DFT results

Calculations on Fe3 In4 Mn1 O12 in Pmmn with r2SCAN+U+rVV10 yield a net magnetization of 0.00 Bohr magnetons per atom. Calculations on Ba8 Mn8 O21 in C2 with r2SCAN yield a net magnetization of 0.00 Bohr magnetons per atom. With r2SCAN+rVV10, we obtain for CuAu3Te4 in P-43m a net magnetization of 0.00 Bohr magnetons per atom. Calculations on Ge1 Ru3 Sc1 in P6̄ with r2SCAN yield a net magnetization of 0.00 Bohr magnetons per atom.